DFT results

cubic Ho3TlC [#221] was studied in r2SCAN+rVV10, where its V/N equals 22.7 Å³/atom. rhombohedral Bi16Sc15MoO48 [#146] was studied in r2SCAN, where its V/N equals 13.8 Å³/atom. Within r2SCANh, monoclinic Pb7Sn8NbTe16 [#8] is found to have a V/N of 33.6 Å³/atom. orthorhombic Rb2Te2 [#55] was studied in r2SCAN+rVV10, where its V/N equals 38.6 Å³/atom. tetragonal Ta2Ge [#139] was studied in r2SCAN, where its V/N equals 17.0 Å³/atom. trigonal Ca7Ti8GeTe8O48 [#149] was studied in HSEsol, where its V/N equals 12.5 Å³/atom. Within optB86b-vdW, CaSn4Te5 [I4/mmm] is found to have a V/N of 32.2 Å³/atom. Within r2SCAN, monoclinic Cs7MgPd4I24 [#8] is found to have a V/N of 42.0 Å³/atom.